Computed values

compound, case, functional, result
gaseous Ru(EtCp)⁺, "singlet, cation of: (ethylcyclopentadienyl)ruthenium", ωB97X-D3(BJ), minimum center–ligand bond length r(Ru–C) 2.085 Å; longest centre–ligand distance r_max(Ru–C) 2.095 Å
gaseous Ru(C6H6)2⁺, "doublet, cation of: bis(benzene)ruthenium", ωB97X-D3(BJ), minimum center–ligand bond length r(Ru–C) 2.206 Å; longest centre–ligand distance r_max(Ru–C) 2.562 Å; C6H6-Ru-C6H6 angle 174 degrees
gaseous Ru(MeCp)(dmpd), "name: (2,4-dimethylpentadienyl)(methylcyclopentadienyl)ruthenium", ωB97X-D3(BJ), minimum center–ligand bond length r(Ru–C) 2.135 Å; longest centre–ligand distance r_max(Ru–C) 2.229 Å; MeCp-Ru-dmpd angle 174 degrees
gaseous Ru(CH2CHCHCH2)(CO)3, -, PBE0-D3(BJ), shortest Ru–C(ligand) distance from the central Ru 1.912 Å; longest Ru-C bond length from the central atom to a ligand 2.201 Å; IAO charge on the central Ru 0.65 e; Bader atomic charge at the Ru centre 0.78 e